With r²SCAN, we obtain for Cs₂PbHgBr₆ (space group P4/mmm, tetragonal) a formation energy of -1.43 eV per atom. With r²SCAN, we obtain for a sheet of WTe2 (+1.6% uniaxial strain in its plane, at right angles to a shortest lattice vector, other dimensions held) an ionization potential of 4.83 eV. With PW91, we obtain for an isolated sheet of gallium(II) selenide (GaSe) (constrained to the GaS lattice) a hole mass (harmonic mean over directions) of 0.250 m_e. With optB88-vdW, we obtain for an isolated sheet of palladium ditelluride (PdTe₂) (remark: doubtful) a mean electron effective mass of 1.12 electron masses. Calculations on rock-salt indium(III) arsenide with MACE-MPA-0 (machine-learned potential) yield an energy relative to the P4/mmm structure of -202.9 meV/atom. Calculations on α-boron (-0.75% uniaxial deformation along [11̄00]) with GGA-PBEsol yield an energy relative to the unstrained cell of 0.752 meV/atom and a uniaxial stress, positive in tension of -3.336 GPa. Calculations on Hg2SeTe (space group P3m1) with SevenNet-0 (machine-learned potential) yield a lowest optical phonon at the zone centre (negative if imaginary) of 17.81 cm⁻¹. Calculations on an isolated sheet of WMoS₄ (biaxial in-plane strain ε = +2.25%) with HSE yield an ionization potential of 6.26 eV.